r2SCAN ΔSCF gives Mg_Al-v_O in rhombohedral lanthanum aluminate (R3̄c, #167) (charge -1, atom: O with 1 Al at 1.85 Å, 1 Mg at 2.01 Å and 4 La at 2.48 to 2.84 Å, 2.0 Å from the defect) (remark: such values missed their lab check) a core-level O 1s binding-energy shift (relative to the perfect crystal) of -0.48 eV, an initial-state part of the O 1s shift (relative to the perfect crystal) of -0.43 eV and a final-state (screening) part of the O 1s shift (relative to the perfect crystal) of -0.05 eV.
r²SCAN predicts that a hydroxyl's O at interstitial H (charge -1; with two electrons trapped on metals) in amorphous indium gallium zinc oxide with an atomic ratio of In:Ga:Zn = 1:3:6 (remark: such values missed their lab check; a learned potential made the glass; some sites may ionize in a larger cell; some sites include a lasting rearrangement of the glass; most sites are probably less stable than at charge +1) has a size of the quadrupole coupling C_Q of ¹⁷O (mean over 32 sites) of 5.40 MHz, a size of the quadrupole coupling C_Q of ¹⁷O (lowest of 32 sites) of 3.55 MHz, a size of the quadrupole coupling C_Q of ¹⁷O (highest of 32 sites) of 7.43 MHz, a scatter (1σ) of the size of the quadrupole coupling C_Q of ¹⁷O (over 32 sites) of 0.94 MHz, a size of the quadrupole coupling C_Q of ¹⁷O (mean over the 7 sites where it's bonded to 1 Ga and 1 Zn) of 5.97 MHz and a size of the quadrupole coupling C_Q of ¹⁷O (mean over the 9 sites where it's bonded to 1 Ga and 2 Zn) of 5.02 MHz.